Formula, Symmetry, Case, Theory, Remark, Result
wurtzite GaN, P63mc, "Al on Ga's site next to Cd on Ga's site, charge 0, spin 1/2, about Cs symmetry, nucleus: Cd with 4 N at 2.14 to 2.26 Å, part of the defect, 2.26 Å from the atom with the most spin", PBEsol on HSE06 geometries, the isotropic part lacks core polarization, ¹¹¹Cd isotropic hyperfine coupling constant 128 MHz; axial part (A∥ − a_iso)/2 of the cadmium-111 hyperfine interaction -27.7 MHz
the gas-phase dissociative electron attachment e⁻ + BMe2(CH2SiMe3) → BMe(CH2SiMe3) + CH3⁻, -, -, PBE0-D3(BJ)//ωB97X-D3(BJ), not checked against measurements, 0 K thermochemical limit for the reaction 4.34 eV